Simulation summary

Crystal & Symmetry & System & Functional & Isotropic elastic dipole in charge state +3 with the Fermi level at the VBM (positive for lattice expansion) [eV] \\
\hline
zinc-blende InP & F$\bar{4}$3m & indium self-interstitial (In$_{i}$), in its lowest form at each charge & DD-r2SCAN & 14.8 \\